At the DFT-HSE06 level, BaMg₂AsBi [Cm] shows a calculated bandgap energy of 1.10 eV.
At the r²SCAN+rVV10 level, the (10-10) surface of CrTl₂NaCl₆ [P-3m1] (film 17.9 angstroms in thickness) shows a calculated bandgap energy of 2.44 eV.
At the EV93 level, GaBiSe₃ [P2₁/m] shows a calculated bandgap energy of 0.87 eV.
At the DFT-HSE06 level, CuNi₅Co₄ [Cm] shows a calculated bandgap energy of 0.00 eV.